Computed values

We ran HSE06 on PbFe2S4 in I4/m and found that its theoretical band gap is 1.72 eV. We ran r2SCAN on Ti4Mg3 in P6/mmm and found that its formation energy is 0.32 eV/atom. When BaBO3 in P1 is calculated with HSE06, the volume is 15.9 Å³/atom. When Na2OsZnC6N6 in Fm-3m is calculated with r2SCAN, the hole mass (harmonic mean over directions) is 1.549 m_e and the median energy of the optical transitions is 7.869 eV. We ran HSE06 on YGaF6 in Fm-3m and found that its formation energy is -3.57 eV/atom. We ran PET-OMAD-S+D3(BJ) (machine-learned potential) on NS2O in P-1 (remark: without LO-TO splitting) and found that its highest zone-center phonon frequency is 1150 cm-1. We ran LDA on Ba3PtO4 in I4/mmm (+0.5% biaxial strain in the (001) plane) and found that its volume is 17.4 Å³/atom. When Ni3PdIn4 in Im-3m is calculated with HSE12, the theoretical band gap is 0.00 eV. When Hf2TiAu9 in P-3m1 is calculated with MACE-MPA-0 (machine-learned potential), the shear modulus (Hill average) is 21.45 GPa, the Young's modulus (Hill average) is 61.11 GPa, the highest zone-centre vibration of the computed cell is 143.2 cm⁻¹, the energy of mixing from TiAu3 and HfAu3 in the Pm-3m structure is -4.641 meV/atom, the Poisson's ratio (Hill average) is 0.424 and the longitudinal speed of sound in a polycrystal is 3.156 km/s. We ran r2SCAN on Sc3RuAg2 in P4/mmm and found that its resistivity from phonons at 300 K (in the basal plane) is 17.34 μΩ cm, its resistivity from phonons at 300 K (along c) is 11.63 μΩ cm, its electron-phonon coupling constant λ is 0.296 and its electrons' mean free path at 300 K is 8.181 nm. When HgInCl in F-43m is calculated with r2SCAN, the mean electron effective mass is 0.58 m_e. When TiPd2 in I4/mmm (-2% uniaxial strain along [001]) is calculated with r2SCAN (remark: without LO-TO splitting), the highest zone-center phonon frequency is 217 cm-1. We ran PET-MAD-S 1.6 (machine-learned potential) on TaZr2Si3C6 in P3m1 and found that its lowest optical phonon at the zone centre (negative if imaginary) is 31.60 cm⁻¹. We ran PBEsol on KLuO2 in R3m and found that its bulk modulus is 89 GPa. We ran rVV10 on BiGaO3 in R-3 (remark: doubtful: it relaxed to a cell whose proportions differ from the given one's by over 8%) and found that its lowest optical phonon at the zone centre (negative if imaginary) is 103.0 cm⁻¹. We ran PBEsol on Ba3Mn2O5 in Immm (remark: not the ground state) and found that its bulk modulus is 100 GPa. We ran MACE-MPA-0 (machine-learned potential) on cassiterite (SnO2) (-1% uniaxial strain along [001]) and found that its energy relative to the unstrained cell is 1.038 meV/atom and its uniaxial stress, positive in tension is -2.669 GPa. When CsZnScF6 in P312 is calculated with HSE06, the theoretical smallest direct gap is 7.944 eV. When Ga5N4As in I-4m2 is calculated with r2SCAN, the volume is 13.2 Å³/atom. When SrAg2Y in Fm-3m (on the lattice of SrMg2Y) is calculated with rMS-RPBEl, the density of states within about 0.2 eV of the Fermi level is 0.932 states/eV per atom and the mean Fermi velocity is 4.849 10⁵ m/s. When Pd2Ga3 in P-3m1 is calculated with WC, the formation energy is -0.58 eV/atom. We ran HSE06 on Mg3Hf4Zr2N3 in P-1 (remark: doubtful) and found that its energy of mixing from MgZr2N and MgHf2N in the C2/m structure is -2.378 meV/atom. We ran PET-OMat-S (machine-learned potential) on VGeO4 in I-4 and found that its volume is 19.2 Å³/atom. We ran r2SCAN on GdGaO3 in R-3c (remark: doubtful) and found that its hole mass (harmonic mean over directions) is 1.779 m_e.